Simulation summary

Q: What does GGA-PBE give for rock-salt AlAs?
A: The density of states within about 0.4 eV of the Fermi level is 0.390 states/eV per atom.

Q: What does r²SCAN give for NiMnInAl (P4mm, tetragonal) (1/1 superlattice)?
A: The density of states within about 0.4 eV of the Fermi level is 0.454 states/eV per atom, the spin polarisation near the Fermi level is -13.74 % and the largest spin moment on one atom is 3.262 μB.

Q: What does LDA give for MoTiSe₄ (P6̄m2, hexagonal)?
A: The density of states within about 0.4 eV of the Fermi level is 0.314 states/eV per atom.

Task: estimate the PBE+D3(BJ) result for ZrHfSeSTe₂ (Pm, monoclinic) (1/1 superlattice).
Answer: density of states within about 0.4 eV of the Fermi level 0.235 states/eV per atom